CaGa2SiN4 (I-42m) was studied in DFT (r2SCAN), where its mean atomic volume equals 12 Å³ per atom.
Within rVV10, U2Co2Sn (P4/mbm) (remark: doubtful) is found to have a mean atomic volume of 19 Å³ per atom.
chalcopyrite zinc silicon phosphide was studied in DFT-PBEsol, where its mean atomic volume equals 19 Å³ per atom.
Within hybrid DFT (HSE06), CoV2 (I4/mcm) is found to have a mean atomic volume of 12 Å³ per atom.